Simulation summary

[GGA-PBEsol] Zr2Pd2InSb [I-42d]: heat of formation = -0.76 eV per atom
[GGA-PBEsol] RuIr [I41/amd]: heat of formation = -0.02 eV per atom
[GGA-PBEsol] In2Ga2AlN5 [Cm]: heat of formation = -0.48 eV per atom
[r2SCAN+rVV10] Sn2Te3 [Pnma]: heat of formation = -0.18 eV per atom